Calculated properties

According to MACE-MPA-0 (machine-learned potential), YAl2Ga2 [I4/mmm] (remark: doubtful: the cell is unstable against strain in DFT) has an elastic tensor component C11 of 71.55 GPa, an elastic tensor component C12 of 57.59 GPa, an elastic tensor component C13 of 50.77 GPa, an elastic tensor component C33 of 94.70 GPa and an elastic tensor component C44 of -93.70 GPa.
At the PET-OMAD-S (machine-learned potential) level, TiWGe [P4/nmm] (remark: doubtful: the cell is unstable against strain in DFT) shows an elastic tensor component C11 of 132.8 GPa, an elastic tensor component C12 of 277.3 GPa, an elastic tensor component C13 of 121.0 GPa, an elastic tensor component C33 of 370.8 GPa and an elastic tensor component C44 of 63.09 GPa.
At the SevenNet-l3i5 (machine-learned potential) level, Ba2PtGa [R3m] shows an elastic tensor component C11 of 40.30 GPa, an elastic tensor component C12 of 22.88 GPa, an elastic tensor component C13 of 0.10 GPa, an elastic tensor component C33 of -0.05 GPa and an elastic tensor component C44 of -0.04 GPa.
At the PET-MAD-S 1.6 (machine-learned potential) level, RbBrF2 [R-3m] shows an elastic tensor component C11 of 27.82 GPa, an elastic tensor component C12 of 14.33 GPa, an elastic tensor component C13 of 14.64 GPa, an elastic tensor component C33 of 22.30 GPa and an elastic tensor component C44 of -1.45 GPa.
According to MACE-MPA-0 (machine-learned potential), W2Pt [I4/mcm] has an elastic tensor component C11 of 297.3 GPa, an elastic tensor component C12 of 338.5 GPa, an elastic tensor component C13 of 170.6 GPa, an elastic tensor component C33 of 473.0 GPa and an elastic tensor component C44 of 63.24 GPa.
According to CHGNet 0.3.0 (machine-learned potential), Ca2FeAgO6 [R-3] (remark: doubtful: the cell is unstable against strain in DFT) has an elastic tensor component C11 of 128.2 GPa, an elastic tensor component C12 of 168.0 GPa, an elastic tensor component C13 of 84.13 GPa, an elastic tensor component C33 of 139.4 GPa and an elastic tensor component C44 of -12.22 GPa.
According to DFT (PBEsol), Ru2GeO [R3m] (remark: doubtful: the cell is unstable against strain in DFT) has an elastic tensor component C11 of 294.5 GPa, an elastic tensor component C12 of 143.0 GPa, an elastic tensor component C13 of 48.62 GPa, an elastic tensor component C33 of 79.11 GPa and an elastic tensor component C44 of -156.0 GPa.
According to SevenNet-l3i5 (machine-learned potential), SiRu2O6 [P-31m] has an elastic tensor component C11 of 305.5 GPa, an elastic tensor component C12 of 363.6 GPa, an elastic tensor component C13 of 253.3 GPa, an elastic tensor component C33 of 442.8 GPa and an elastic tensor component C44 of 157.7 GPa.
According to PET-OMat-S (machine-learned potential), NbCdGa2 [P4/mmm] has an elastic tensor component C11 of 107.3 GPa, an elastic tensor component C12 of 107.6 GPa, an elastic tensor component C13 of 84.44 GPa, an elastic tensor component C33 of 141.5 GPa and an elastic tensor component C44 of 41.87 GPa.
At the PET-OMAD-S (machine-learned potential) level, AgCuAl [I4mm] shows an elastic tensor component C11 of 121.0 GPa, an elastic tensor component C12 of 121.1 GPa, an elastic tensor component C13 of 103.8 GPa, an elastic tensor component C33 of 154.9 GPa and an elastic tensor component C44 of 72.76 GPa.
According to MACE-MPA-0 (machine-learned potential), Sr2In2O5 [P4/mmm] has an elastic tensor component C11 of 143.8 GPa, an elastic tensor component C12 of 153.7 GPa, an elastic tensor component C13 of 52.63 GPa, an elastic tensor component C33 of 136.8 GPa and an elastic tensor component C44 of 27.47 GPa.
At the PET-OMAD-S (machine-learned potential) level, Mg2IrSi2 [P4/mbm] (remark: doubtful: the cell is unstable against strain in DFT) shows an elastic tensor component C11 of 136.3 GPa, an elastic tensor component C12 of 262.8 GPa, an elastic tensor component C13 of 30.36 GPa, an elastic tensor component C33 of 156.9 GPa and an elastic tensor component C44 of 25.72 GPa.
According to DFT (r2SCAN), RbNaS [F-43m] has an elastic tensor component C11 of 37.82 GPa, an elastic tensor component C12 of 13.20 GPa and an elastic tensor component C44 of -3.65 GPa.
At the PET-OMat-S (machine-learned potential) level, TaSi4C4Sn [P3m1] shows an elastic tensor component C11 of 261.2 GPa, an elastic tensor component C12 of 119.2 GPa, an elastic tensor component C13 of 73.71 GPa, an elastic tensor component C33 of 409.1 GPa and an elastic tensor component C44 of -188.5 GPa.
According to PET-OMat-S (machine-learned potential), BaY2O4 [Fd-3m] has an elastic tensor component C11 of 91.21 GPa, an elastic tensor component C12 of 109.5 GPa and an elastic tensor component C44 of -76.47 GPa.
According to DFT (PBEsol), CaMg2Cd2 [I4/mmm] (remark: doubtful: the cell is unstable against strain in DFT) has an elastic tensor component C11 of 24.23 GPa, an elastic tensor component C12 of 48.74 GPa, an elastic tensor component C13 of 37.52 GPa, an elastic tensor component C33 of 63.40 GPa and an elastic tensor component C44 of 19.73 GPa.
At the DFT (PBEsol) level, PdZnF4 [I-4] shows an elastic tensor component C11 of 46.50 GPa, an elastic tensor component C12 of 0.51 GPa, an elastic tensor component C13 of 16.14 GPa, an elastic tensor component C33 of 10.76 GPa and an elastic tensor component C44 of 6.50 GPa.
At the DFT (PBEsol) level, CsBrF2 [P6_3/mmc] shows an elastic tensor component C11 of 18.86 GPa, an elastic tensor component C12 of 11.11 GPa, an elastic tensor component C13 of 10.39 GPa, an elastic tensor component C33 of 15.17 GPa and an elastic tensor component C44 of -0.91 GPa.
At the PET-OMAD-S (machine-learned potential) level, Na2HgS2 [I4/mmm] shows an elastic tensor component C11 of 38.81 GPa, an elastic tensor component C12 of 15.95 GPa, an elastic tensor component C13 of 6.83 GPa, an elastic tensor component C33 of 71.45 GPa and an elastic tensor component C44 of -0.92 GPa.
According to MACE-MPA-0 (machine-learned potential), ScInW2O8 [P-3m1] has an elastic tensor component C11 of 59.52 GPa, an elastic tensor component C12 of 45.63 GPa, an elastic tensor component C13 of 19.20 GPa, an elastic tensor component C33 of 24.34 GPa and an elastic tensor component C44 of -4.91 GPa.
According to PET-OMAD-S (machine-learned potential), SrGa3Al [I4mm] has an elastic tensor component C11 of 62.21 GPa, an elastic tensor component C12 of 49.48 GPa, an elastic tensor component C13 of 38.06 GPa, an elastic tensor component C33 of 100.8 GPa and an elastic tensor component C44 of -20.24 GPa.
According to PET-MAD-S 1.6 (machine-learned potential), Mg4TeO3 [P6_3mc] has an elastic tensor component C11 of 51.36 GPa, an elastic tensor component C12 of 95.58 GPa, an elastic tensor component C13 of 51.37 GPa, an elastic tensor component C33 of 181.8 GPa, an elastic tensor component C44 of 27.86 GPa and a maximum phonon frequency at Γ (simulation cell) of 531.3 1/cm.
At the DFT (PBEsol) level, LaTi5Al4 [P4/mmm] (remark: doubtful: the cell is unstable against strain in DFT) shows an elastic tensor component C11 of 47.33 GPa, an elastic tensor component C12 of 135.7 GPa, an elastic tensor component C13 of 77.47 GPa, an elastic tensor component C33 of 126.6 GPa and an elastic tensor component C44 of 53.04 GPa.
According to MACE-MPA-0 (machine-learned potential), W3MoRu2 [P4/mmm] (remark: doubtful: the cell is unstable against strain in DFT) has an elastic tensor component C11 of 239.8 GPa, an elastic tensor component C12 of 339.6 GPa, an elastic tensor component C13 of 241.3 GPa, an elastic tensor component C33 of 373.7 GPa and an elastic tensor component C44 of 103.3 GPa.